Calculated properties

| compound | symmetry | case | theory | result |
|---|---|---|---|---|
| AlRuO4 | P21/c | at 600 K | r2SCAN | lattice contribution to the thermal conductivity 11 W/mK; lattice thermal conductivity κl in the absence of isotopic disorder 11 W/mK; lattice thermal conductivity at a grain size of 100 nm 8.1 W/mK; lattice thermal diffusivity (D_lat) 3.0 mm²/s; volumetric heat capacity at constant volume 3.82 MJ/(m³ K); mode-heat-capacity-weighted average anharmonic linewidth as a percentage of frequency 2.3 |
| NaNdFeWO6 | P21, no. 4 | - | r2SCAN+U | W–O nearest-neighbor distance 1.82 Å; Fe–O nearest-neighbor distance 2.04 Å; Na–O nearest-neighbor distance 2.35 Å; Nd–O nearest-neighbor distance 2.37 Å |